Simulation summary

Q: What does LAK ΔSCF on r²SCAN geometries give for a Pt atom (bonded to 9 Pt at 2.72 to 2.85 Å; in the electrode's outer plane) in a stack of amorphous HfO2 sandwiched between two Pt(111) electrodes (remark: atoms' shifts narrowly missed their lab check; one small model of the interface; the stack has a lower, rebuilt form)?
A: The core-level Pt 4f binding-energy shift (relative to the mean line inside the electrode) is -0.17 eV.